Computed values

hydroxylated wurtzite ZnO(0001) with a bridging OH density of 5.6 × 10¹⁴ cm⁻², surface Zn atom (bonded to 3 O, and to Cl of the adsorbate; 1.4 Å below the adsorbate-free surface's top heavy atom; one of 3 alike) beside reacted BCl3 (split into BCl (on O) and 2 × Cl (on Zn)), surface coverage 0.92 nm⁻² by r²SCAN ΔSCF on r²SCAN+rVV10 geometries (remark: its lab check passed, but had no case like this; the slab has an unscreened polarization field; other products may be lower) => final-state relaxation term in BE(Zn 2p3/2) − BE(substrate Zn 2p3/2) 0.09 eV